Calculated properties

GaAs, Tc on the Ga site, charge 0, atom: As with 1 Tc at 2.39 Å and 3 Ga at 2.47 Å, 2.4 Å from the defect
functional: DFT-r2SCAN
ground-state partial charge on arsenic from Bader analysis: -0.56 e
defect-induced change in the Bader charge on arsenic: 0.11 e